Simulation summary

## D019 Ti3In (P63/mmc)
vdW-DF results
remark: doubtful: it includes the strain energy of another functional's geometry
energy per atom referenced to the Pm-3m structure: -11.90 meV per atom